Formula, Symmetry, Case, Functional, Remark, Result
α-cristobalite SiO2(101) with 4.9 single silanols per nm², -, "band of the antisymmetric C-H stretch of CH3 bonded to N (the higher in wavenumber of 2 such; 2 modes per cell) at the reacting site after the step O-Mo(NMe2)3* → O-MoH(NMe2)2* + MeN=CH2 (earlier: Mo(NMe2)4 binds at O-H and loses NMe2 as HNMe2), 1.6 nm² cell", rev-vdW-DF2, the product may have lower forms, average interatomic distance in the bonds that stretch 1.098 angstrom
amorphous In-Ga-Zn-O (In:Ga:Zn = 2:3:1), -, "O atom (bonded to 1 In, 1 Ga and 1 Zn; 3.71 Å from the defect) at an O vacancy (charge +2; the missing O was bonded to 1 In and 2 Ga; nearest metals In at 1.9 Å, Ga at 2.5 Å, Ga at 2.6 Å, Ga at 3.0 Å and Ga at 3.3 Å)", HSE06 on r2SCAN geometries, such values missed their lab check; a learned potential made the glass, ¹⁷O quadrupole coupling constant (C_Q) 4.37 MHz
bare Pd(111) substrate, -, "ordered monolayer of the carboxylic acid C11H5F17O2 (R-COOH → RCOO* + ½ H2, R = 1H,1H,2H,2H-perfluorodecyl)", r2SCAN+rVV10 on rev-vdW-DF2 geometries, "not checked against measurements; r2SCAN+rVV10's magnetism here may be an artefact; a small difference, which magnifies errors; at one density or more, without spin, though the layer may be magnetic", "ΔE per added molecule (2.54 → 3.05 molecules/nm², ΔE < 0 favorable) -1.9 eV"
amorphous In-Ga-Zn-O (In:Ga:Zn = 10:1:1), -, "O atom (bonded to 4 In at 2.12 to 2.30 Å) (the lower in coupling of 2 such), undefected host, quenched structure no. 7", r2SCAN, such values missed their lab check; a learned potential made the glass, ¹⁷O quadrupole coupling constant (C_Q) -2.74 MHz; electric field gradient asymmetry parameter 0.34
rock-salt ZrN, Fm-3m, "In migration by the vacancy mechanism, path: the lowest for long-range travel, on Zr's site, paired with a vacancy of Zr", PBEsol, not checked against measurements, migration barrier 4.46 eV
4H-carborundum, -, "(B_C + V_Si) complex, hexagonal C site plus cubic (k) Si site, M(q = -2) = 1 μ_B, M(q = -3) = 0 μ_B", HISS, the same atoms are lower as another defect, "generalized coordinate change ΔQ, charge states -2/-3 0.78 amu^½ Å; largest single-atom relaxation between charge states -2 and -3 0.08 angstrom"
MoP (molybdenum monophosphide), No. 187, migration of the Ga interstitial, RPBE on r2SCAN geometries, not checked against measurements, "E_m in the (001) plane 0.76 eV; migration barrier in all three dimensions 0.86 eV; solution energy at the highest saddle point, relative to bulk Ga 6.26 eV"
"rutile GeO2(110) pre-fluorinated to 5.6 terminal and 5.6 bridging F per nm², with 1.9 HF per nm² subsequently adsorbed", -, "removal of one surface atom as GeF4(g), surface unit cell of 1.07 nm²", rev-vdW-DF2//r2SCAN+rVV10, not checked against measurements; an upper bound; sensitive to the slab's thickness, "energy cost of removal at the easiest site found, with any ligands abstracted from the surface 1.69 eV"
ZB indium monophosphide, -, "(Si_In + H_i) complex, energetically preferred configuration in each charge state", r2SCAN, the pair may not be bound, transition level (+2/0) above E_v 0.49 eV; pressure coefficient of ε(+2/0) − E_V -43 meV/GPa; pressure coefficient of the energy separation from the (+2/0) level up to the CBM 128 meV/GPa
the reaction Ru(Me-amd)2(CO)2* → Ru(Me-amd)(CO)2* + Me-amd* on Ru(0001) precovered with 4.4 C2H5 per nm², -, "1.59 nm² cell, Me-amd: N,N'-dimethylacetamidinate", harmonic transition-state theory on r2SCAN+rVV10//rev-vdW-DF2, "the same calculation in rev-vdW-DF2 missed its lab check on clean surfaces' barriers; the layer rearranges into a higher form than its reference, and a lower one may exist; the search may have missed a lower arrangement of the layer; DFT didn't follow the whole path; may be too fast, as any rise to the separated fragments isn't counted", "log10(k_f/s⁻¹) at 200 °C 9.2; log10(k_f/s⁻¹) at 300 °C 10.0; log10(k_f/s⁻¹) at 400 °C 10.5; common logarithm of the reaction probability per surface collision from the gas phase at 300 °C, layer blocking not included 0.0"
AlGa7As8, No. 216, "Au_i center, ordered phase of the alloy", r2SCAN with HSE06 band edges, a lower state may be missing, highest stable charge state 1 e; q_min (lowest stable charge state) -1 e
Al(iPr-amd)Cl adsorbed on Al/Cu-terminated η2-CuAl(001) (axes b < c < a), -, "iPr-amd: N,N'-diisopropylacetamidinate", rev-vdW-DF2, -, "d_min(Al–Cu), adsorbate Al to surface Cu 2.36 angstrom; d_min(Al_ads-Al_surf) 2.86 angstrom; d_min(C–Al), adsorbate C to surface Al 2.10 angstrom; d_min(N–Al), adsorbate N to surface Al 2.02 angstrom; adsorbate Al–C bond length 2.50 angstrom; maximum C–C bond distance in the adsorbate 1.53 angstrom"
"β-Si3N4(0001) (OH: 6.0 nm⁻², NH: 6.0 nm⁻²)", -, "band of the O-H stretch of hydrogen-bonded OH bonded to Si (the higher in wavenumber of 2 such; 2 modes per cell) at the reacting site after the step O-H* + Hf(NMe2)4 → O-Hf(NMe2)3* + HNMe2, 1.5 nm² supercell", r2SCAN+rVV10, the product may have lower forms, average interatomic distance in the bonds that stretch 0.976 angstrom; longitudinal interatomic force constant (Cartesian IFC) of the bond 42.1 eV/Å²; H···N hydrogen bond distance 1.95 angstrom
ferroelectric Pca2_1 Hf0.5Zr0.5O2(001) film sandwiched between Mo(110) electrodes under short-circuit conditions, -, "N = 8 cation planes, ordered solid solution, bcc Mo coherently strained to the film, abrupt single-domain slab, P measured from cubic Fm-3m fluorite, one monolayer of Pt in place of the top electrode's first plane, polarized away from the top interface", PBEsol on r2SCAN+rVV10 geometries, not checked against measurements; an electrode reconstructed, "ΔSBH_n (top interface, relative to unmodified) 0.61 eV"
"hydroxylated monoclinic HfO2(-111), with 2.3 terminal OH and 2.3 bridging OH per nm²", -, "reaction O-Ta(NtBu)(NEt2)2* + H2O → O-Ta(NtBu)(NEt2)(OH)* + HNEt2 (co-reactant's ligand exchange; following O-H* + Ta(NtBu)(NEt2)3 → O-Ta(NtBu)(NEt2)2* + HNEt2; the grafted Ta is bonded to two O of the surface), 1.31 nm² cell", r2SCAN+rVV10, -, "R(H-N) in the transition-state geometry, new bond 1.35 angstrom; R(Ta-O) in the transition-state geometry, new bond 3.34 angstrom; d(O–H) at the TS (bond cleaved) 1.14 angstrom; d(Hf–N) at the TS (bond cleaved) 4.13 angstrom; d(Ta–N) at the TS (bond cleaved) 2.13 angstrom; lower bound on the imaginary vibrational wavenumber of the transition state 232 cm-1"
Si(110) with adsorbed H covering the rest of the surface, -, "band of the Si-H stretch of SiH bonded to three Si (2 modes per cell) beside the reacting site before the step AsH3(g) → AsH2* + H* (at two bonded surface atoms (bare Ge and bare Ge)), 1.3 nm² supercell", r2SCAN+rVV10, -, intensity-weighted average harmonic wavenumber 2141 cm-1; anharmonic wavenumber estimated from a Morse potential 2061 cm-1; harmonic frequency with H replaced by D 1540 cm-1
β2 phase of the otherwise clean GaAs(001)-(2×4) surface, -, "reaction AsH2C(CH3)3(g) + CH3* → AsHC(CH3)3* + CH4(g) (exchange with a surface group; the molecule's H atom bonds to the surface group's C atom, and the rest of the molecule stays on the surface) at a surface Ga atom at the trench's edge, H bonded to a neighbouring As, A = 2.55 nm² per cell", transition-state theory on rev-vdW-DF2//r2SCAN+rVV10, not checked against measurements, log10(k/s⁻¹) from the adsorbed state at 400 °C 2.2; log10(k/s⁻¹) from the adsorbed state at 550 °C 4.1; log10(k/s⁻¹) from the adsorbed state at 700 °C 5.4
CdTe, F-43m, "in biaxial tension in (100), equal strains in the plane, free along its normal", r2SCAN, past the first instability in r2SCAN, separation of the cadmium–tellurium neighbours most extended by the load when biaxially strained by 20% 3.011 angstrom; separation of the cadmium–tellurium neighbours most extended by the load when biaxially strained by 22% 3.040 angstrom; separation of the cadmium–tellurium neighbours most extended by the load when biaxially strained by 24% 3.069 angstrom; separation of the cadmium–tellurium neighbours most extended by the load when biaxially strained by 25% 3.080 angstrom; separation of the cadmium–tellurium neighbours most extended by the load when biaxially strained by 26% 3.090 angstrom
magnesium aluminium oxide spinel, -, Zr_Al center, r2SCAN, -, "Q_Bader(Zr), q = +1 2.66 e; Q_Bader(Zr), q = 0 2.13 e; Q_Bader(Zr), q = -1 1.60 e"
amorphous In-Ga-Zn oxide (In:Ga:Zn = 4:1:1), -, "O atom (bonded to 4 In at 2.16 to 2.41 Å), defect-free, quenched sample 5", r2SCAN, "such values missed their lab check; a learned potential made the glass; the sign means little, as η is near 1", ¹⁷O quadrupole coupling constant (C_Q) 1.51 MHz; electric field gradient asymmetry parameter 0.95
C2H4 adsorbed on fluorinated rutile SnO2(110) with 4.7 terminal and 4.7 bridging F per nm², -, "molecular adsorption, coverage 0.78 nm⁻²", r2SCAN+rVV10, -, adsorption-induced deformation energy of the surface 0.04 eV; adsorbate deformation energy 0.01 eV; interaction energy of the deformed adsorbate and surface -0.48 eV; non-local van der Waals contribution to the adsorption energy -0.18 eV; change in zero-point energy upon adsorption 0.04 eV; highest harmonic ν̃ of the adsorbate 3230 cm-1
a 4-atom Re cluster on Ir(111), -, unreacted with the surface, RPBE, the same calculation in r2SCAN+rVV10 missed its lab check, E_upright/heaped − E_flat 0.99 eV
bixbyite In2O3, Ia-3, "Ag on In's site, on the In site with 6 O neighbours at a mean 2.19 Å, net spin 0 μB at charge 0 and 1 μB at charge -1", r2SCAN + one-dimensional multiphonon theory with HSE06 coupling, "depends on where the coupling is taken; such values missed their lab check badly, and real capture can be far faster", "electron-capture cross section of the 0 charge state at 300 K, direct multiphonon process 3.4e-21 cm²"
amorphous Ga-Zn-O with Ga:Zn = 5:1, -, "O atom (of a hydroxyl; neighbours Ga at 1.89 Å (which has 4 O), Ga at 1.90 Å (4 O); H at 0.991 Å; 0.99 Å from the defect) at interstitial H (charge +1; as a hydroxyl; nearest metals Ga at 2.4 Å, Ga at 2.5 Å, Ga at 2.7 Å, Ga at 3.1 Å and Ga at 3.4 Å), broadening = 1 eV, energy calibrated to expt. ZnO peak", r2SCAN with half a core hole, such values missed their lab check; a learned potential made the glass; includes a lasting rearrangement of the glass, "oxygen K-edge XAS onset (0.25 Mb cross-section threshold) 534.56 eV; O K-edge absorption centroid position in the 528–548 eV window 540.59 eV; X-ray absorption peak energy E_p (O K edge, 1st of 3 peaks) 536.4 eV; absorption peak position E_peak at the O K edge (peak 2 of 3) 539.7 eV; position of the 3rd of 3 oxygen K-edge X-ray absorption peaks 543.7 eV"